DFT results

compound; case; theory; remark; energy change on adsorption of the intact molecule (negative if bound) [eV]
bare (100) face of TiN; "(1-ethyl-1,4-cyclohexadiene)(ethylbenzene)ruthenium adsorbed on a full inhibitor layer of 3-hexyne (bound by hexyne → C6H9* + ½ H2; 2.8 per nm²), less one molecule per cell,, 1.78 nm² cell"; r2SCAN+rVV10; not checked against measurements; -1.04
bare Ru(0001) slab; ethanethiol adsorbed, 1.01 nm² cell; optB88-vdW//r2SCAN+rVV10; not checked against measurements; -1.60